{"compound": "Hf₃SbS₈", "space_group": "R-3m, #166", "method": "r²SCAN+rVV10", "average volume per atom [Å³/atom]": 23.2}
{"compound": "LaPd2Si", "space_group": "Cmcm", "method": "DFT (r2SCAN)", "nearest-neighbour bond length d(Pd–Si) [Å]": 2.43, "nearest-neighbour bond length d(La–Pd) [Å]": 3.11}
{"compound": "SrZn₂Ga₃", "space_group": "P6/mmm, #191", "method": "DFT (r2SCAN)", "formation enthalpy [eV per atom]": -0.27}
{"compound": "LaIn₂AlS₆", "space_group": "C2/c, #15", "method": "r²SCAN+rVV10", "⟨q_Bader⟩(La) [e]": 1.99, "⟨q_Bader⟩(In) [e]": 1.39, "⟨q_Bader⟩(Al) [e]": 2.35, "⟨q_Bader⟩(S) [e]": -1.18}